Simulation summary

formula  space group  system  method  remark  result
aqueous cleavage of the Si-O bond of Si(SiH3)3-OH (a cluster model of silicon) by HF2⁻  -  associative attack at 1 molar etchant, with 3 more water molecules included explicitly  ωB97M-V/SMD//B3LYP-D4  this method missed its lab check; the change with temperature is unreliable  Gibbs energy barrier at 80 °C (largest rise from the reactants or any minimum reached first) 63.9 kJ/mol; log10 of the Eyring rate per bond in s⁻¹ (80 °C, 1 mol/L of etchant) 3.4
clean Cu(111) surface  -  reaction [C2H5O]* + MoCl5 → Cl* + [C2H5O]MoCl4* at a full inhibitor layer of ethanol (bound by EtOH → C2H5O* + ½ H2; 4.7 per nm²), in-plane cell area 1.48 nm²  rev-vdW-DF2//r2SCAN+rVV10  not checked against measurements  reaction energy (from the separated reactants to the adsorbed products) -2.54 eV; reaction energy (from the separated reactants to the separated products) -1.22 eV
interstitial Cl in loosely packed, low-density amorphous InGaZnO₄ (5.53 g/cm³)  -  site where it relaxes to chloride at q = -1, with a Cl–Ga bond of 2.37 Å and a Cl–Zn bond of 2.43 Å, Fermi level at the CBM, referenced to ½Cl₂  HSE06  a learned potential made the glass; not checked against measurements; one site in one model  formation energy (charge -1) -0.86 eV
PtPb  P63/mmc  averaged over orientations, single crystal with fully diffuse surfaces  r2SCAN+SOC + a Boltzmann size-effect model  not checked against measurements; its bulk resistivity comes from a calculation that missed its lab check  thin-film resistivity at 295 K (5 nm thick) 36.3 μΩ cm; thin-film resistivity at 295 K (10 nm thick) 29.7 μΩ cm; thin-film resistivity at 295 K (20 nm thick) 26.4 μΩ cm; thin-film resistivity at 295 K (50 nm thick) 24.6 μΩ cm
hydroxylated α-Al2O3(0001), with 15.3 bridging OH per nm²  -  band of the antisymmetric Al-O stretch of OH bonded to two Al (mixed with the skeletal bend at Al bonded to six O; bend of OH bonded to two Al; one mode per cell) at the reacting site after the step O-H* + O-HfCl3* → (O)2HfCl2* + HCl (earlier: HfCl4 binds at O-H and loses Cl as HCl), 1.4 nm² cell  PBEsol  not checked against measurements; the product may have lower forms; less sure, as it couples to atoms that were held  infrared intensity (per cell, field normal to the surface) 5.2 km/mol
methylated amorphous SiO2 (a model of SiOCH), with 2.8 Si-CH3 and 1.4 OH per nm², carrying the product of O-H* + Ru(dmbd)(CO)3 → O-Ru(CO)3(dmbd·H)*  -  H2 adsorbed, in-plane cell area 1.45 nm²  transition-state theory on ωB97M-V//r2SCAN+rVV10  not checked against measurements; one patch of a glass that a learned potential made; the slab may have a lower form  log10 of the rate constant of molecular desorption in s⁻¹ (150 °C) 12.7; log10 of the rate constant of molecular desorption in s⁻¹ (250 °C) 12.7; log10 of the rate constant of molecular desorption in s⁻¹ (350 °C) 12.7; log10 of the rate constant of molecular desorption in s⁻¹ (450 °C) 12.6
wurtzite AlN doped with 25% Sc on the cation sites  -  film orientation (0001), +2% biaxial strain, Al₃₆Sc₁₂N₄₈ simulation cell, one quasi-random structure  r²SCAN  the same calculation in r2SCAN+rVV10 missed its lab check  optical permittivity perpendicular to c 4.81; optical permittivity along c 5.05
H-terminated Si(111) (one H per surface Si atom)  -  band of the Si-H stretch of SiH bonded to three Si (9 modes per cell), 1.2 nm² per periodic cell  r2SCAN+rVV10  not checked against measurements; this method's intensities are noisy on Si and Ge, and weak ones by twofold or more  infrared intensity (per cell, field normal to the surface) 140 km/mol
amorphous phase of In-Ga-Zn-O with 4:1:1 cation stoichiometry  -  O atom (bonded to 3 In and 1 Zn; 3.89 Å from the defect) at interstitial H (charge -1; as a hydroxyl; nearest metals In at 2.4 Å, In at 2.5 Å, In at 2.8 Å, In at 2.9 Å and In at 2.9 Å)  LAK on r2SCAN geometries  such values missed their lab check; a learned potential made the glass; it may ionize in a larger cell; metals trap two of the electrons, and in HSE06 such forms are almost never as stable as charge +1; includes a lasting rearrangement of the glass  quadrupole coupling C_Q of ¹⁷O -2.51 MHz
an isolated pair of neutral Ne and P atoms  -  lowest electronic state found, relative to the separate atoms  scalar-relativistic CCSD(T)  not checked against measurements  interaction energy (2.4 Å apart) 0.463 eV; interaction energy (2.6 Å apart) 0.232 eV; interaction energy (2.8 Å apart) 0.111 eV; interaction energy (3 Å apart) 0.050 eV
CF₂ on Ir(111)  -  -  optB88-vdW//rev-vdW-DF2  the same calculation in rev-vdW-DF2 missed its lab check  formation energy (against HF(g), CH4(g) and H2(g)) 1.81 eV
baddeleyite-type HfO₂  -  diffusion of interstitial As, path: the lowest for long-range travel within one plane, charge -1  PBEsol  not checked against measurements  lowest principal value of the saddle's elastic dipole less the ground state's orientation average (positive if it expands the crystal) 3.4 eV; middle principal value of the saddle's elastic dipole less the ground state's orientation average (positive if it expands the crystal) 14.0 eV; highest principal value of the saddle's elastic dipole less the ground state's orientation average (positive if it expands the crystal) 29.9 eV
an intermediate of the gas-phase reaction Hf(CH3O)3Cp + HOSiH2OSiH2OH → Hf(OSiH2OSiH2OH)(CH3O)3 + CpH  -  singlet, whose only reacting bonds are the old H-O and the new Hf-O and the new H-C; path: direct proton transfer from the second OH; second reactant: a molecular model of a pair of neighbouring silanols; surface modeled: silica  ωB97M-V//ωB97X-D3(BJ)  not checked against measurements  enthalpy at 298 K relative to the separated reactants -75.0 kJ/mol
NH₂N(ads) → NH₂(ads) + N(ads) on the Ni(111) surface  -  -  RPBE//rev-vdW-DF2  -  activation barrier from the adsorbed reactant 0.96 eV
6-atom copper cluster adsorbed on the hydrogen-passivated 4H-SiC(0001) surface (one H per outermost Si)  -  unreacted with the surface  HSE06+D3(BJ)//r2SCAN+rVV10  the same calculation in r2SCAN+rVV10 missed its lab check; rests on an intact structure that is metastable against reacting with the surface  energy of the heaped or upright form less the flat-lying form -0.30 eV
gas-phase reaction ZnEtCl → ZnHCl + C2H4  -  -  CCSD(T)//PBE0-D3(BJ)  not checked against measurements  reaction enthalpy at 298 K 113.3 kJ/mol